First-principles data

RuAl (CsCl prototype) with Ru replaced by Ti at the Σ5 [001](310) STGB, 3.55 solute atoms per nm²; LAK + Landauer transport (remark: the same calculation in r2SCAN missed its lab check on pure metals' clean boundaries; may not be converged); Δγ_GB (specific resistance change from the clean GB): 0.32 fΩ m²; areal resistance: 2.89 fΩ m²; average reflection probability R: 79.0 %; areal Landauer conductance: 0.2737 ×10¹⁵ S/m²
oxygen interstitial at the Σ75 asymmetric grain boundary (3 -4 0)/(2 -11 10) in face-centered cubic copper, misorientation angle 52.2°, site ranked 31 of 96 from the most stable by a learned potential, 1.04 solute atoms per nm²; PBEsol + Landauer transport (remark: the same calculation in r2SCAN missed its lab check on pure metals' clean boundaries); Δγ_GB (specific resistance change from the clean GB): 0.104 fΩ m²; areal resistance: 0.299 fΩ m²; average reflection probability R: 25.9 %; areal Landauer conductance: 0.8665 ×10¹⁵ S/m²
oxygen-containing 70° asymmetric GB with boundary planes (10 -6 -4 1) and (8 -6 -2 -9) in hcp ruthenium, lowest arrangement found, 7.94 solute atoms per nm²; LAK + Landauer transport (remark: the same calculation in r2SCAN missed its lab check on pure metals' clean boundaries; the solute changed the boundary's structure); Δγ_GB (specific resistance change from the clean GB): 0.204 fΩ m²; areal resistance: 0.969 fΩ m²; mean probability of electron backscattering into the (10 -6 -4 1) grain for incidence from that grain: 58.0 %; mean probability of electron backscattering into the (8 -6 -2 -9) grain for incidence from that grain: 63.0 %; areal Landauer conductance: 0.6241 ×10¹⁵ S/m²
B substituting for Si at the Σ3 (112)[1-10] symmetric tilt grain boundary in fluorite CoSi2, 2.89 solute atoms per nm²; r²SCAN + Landauer transport (remark: this method missed its lab check on pure metals' clean boundaries; may not be converged); Δγ_GB (specific resistance change from the clean GB): 0.2 fΩ m²; areal resistance: 1.91 fΩ m²; average reflection probability R: 60.7 %; areal Landauer conductance: 0.3187 ×10¹⁵ S/m²
Al impurity at the bcc Mo Σ9 (114)[1-10] symmetric tilt GB, substituting for Mo, 4.75 solute atoms per nm²; PBEsol + Landauer transport (remark: the same calculation in r2SCAN missed its lab check on pure metals' clean boundaries; may not be converged); Δγ_GB (specific resistance change from the clean GB): 0.209 fΩ m²; areal resistance: 1.05 fΩ m²; average reflection probability R: 57.0 %; areal Landauer conductance: 0.5443 ×10¹⁵ S/m²
substitutional Ti on Si sites at the (011) twin boundary in C54 TiSi₂, 3.53 solute atoms per nm², with a the shortest axis and c the longest; LAK + Landauer transport (remark: the same calculation in r2SCAN missed its lab check on pure metals' clean boundaries; may not be converged); Δγ_GB (specific resistance change from the clean GB): 0.894 fΩ m²; areal resistance: 1.71 fΩ m²; average reflection probability R: 51.2 %; areal Landauer conductance: 0.3000 ×10¹⁵ S/m²
tantalum substituted on the Al sublattice at the symmetric (101)[010] tilt grain boundary in θ-CuAl₂, 4.34 solute atoms per nm²; LAK + Landauer transport (remark: the same calculation in r2SCAN missed its lab check on pure metals' clean boundaries; a lower structure of the clean boundary exists; may not be converged); Δγ_GB (specific resistance change from the clean GB): 0.769 fΩ m²; areal resistance: 1.45 fΩ m²; average reflection probability R: 58.0 %; areal Landauer conductance: 0.4016 ×10¹⁵ S/m²
Cu at the Σ11 [1-10] symmetric tilt grain boundary with (113) boundary plane in fcc Ir, substituting for Ir, 2.72 solute atoms per nm²; LAK + Landauer transport (remark: the same calculation in r2SCAN missed its lab check on pure metals' clean boundaries; may not be converged); Δγ_GB (specific resistance change from the clean GB): 0.15 fΩ m²; areal resistance: 0.448 fΩ m²; average reflection probability R: 47.3 %; areal Landauer conductance: 1.056 ×10¹⁵ S/m²
W substituting for Ni at the Σ3 (112)[1-10] symmetric tilt grain boundary in CsCl-type NiAl, 4.98 solute atoms per nm²; PBEsol + Landauer transport (remark: the same calculation in r2SCAN missed its lab check on pure metals' clean boundaries; may not be converged); Δγ_GB (specific resistance change from the clean GB): 0.842 fΩ m²; areal resistance: 1.12 fΩ m²; average reflection probability R: 54.1 %; areal Landauer conductance: 0.4820 ×10¹⁵ S/m²
asymmetric coincidence boundary in fcc Rh (Σ27, 35.4°, (1 -4 1)∥(-11 -4 5)) with an O interstitial, site ranked 104 of 146 from the most stable by a learned potential, 1.09 solute atoms per nm²; r²SCAN + Landauer transport (remark: this method missed its lab check on pure metals' clean boundaries); Δγ_GB (specific resistance change from the clean GB): 0.052 fΩ m²; areal resistance: 0.497 fΩ m²; mean probability of electron backscattering into the (1 -4 1) grain for incidence from that grain: 54.1 %; mean probability of electron backscattering into the (-11 -4 5) grain for incidence from that grain: 53.7 %; areal Landauer conductance: 1.085 ×10¹⁵ S/m²
Cu-for-Si substitution at the (110) twin boundary of MnP-structure NiSi, 1.47 solute atoms per nm²; r²SCAN + Landauer transport (remark: this method missed its lab check on pure metals' clean boundaries; may not be converged); Δγ_GB (specific resistance change from the clean GB): 0.080 fΩ m²; areal resistance: 1.25 fΩ m²; average reflection probability R: 43.0 %; areal Landauer conductance: 0.3449 ×10¹⁵ S/m²